Calculated properties

Calculations on the initial uptake of AlCl3 after the inhibitor butanethiol (100 Pa; a layer with a one-molecule gap in each cell wherever it stays) on bare Cu(111) surface relative to amorphous SiO2 with 4.1 OH nm⁻² (under 10 Pa of precursor) with transition-state theory on r²SCAN+rVV10 (no better than guessing on published processes) (remark: this method missed its lab check on sticking probabilities; first steps on ideal surfaces, not a film's selectivity; one patch of a glass that a learned potential made; the limits are for a further step that takes 1 s or no time; the reference surface relaxed to a lower form; the slab has a lower form; this approach missed its lab check on selectivity; uptake on Cu(111) is rough; uptake on SiO2 may be too high) yield a lower limit of log10 of the uptake rate on Cu(111) over that on SiO2 (150 °C) of -5.2, a lower limit of log10 of the uptake rate on Cu(111) over that on SiO2 (250 °C) of -7.3, a upper limit of log10 of the uptake rate on Cu(111) over that on SiO2 (150 °C) of -2.1 and a upper limit of log10 of the uptake rate on Cu(111) over that on SiO2 (250 °C) of -2.5.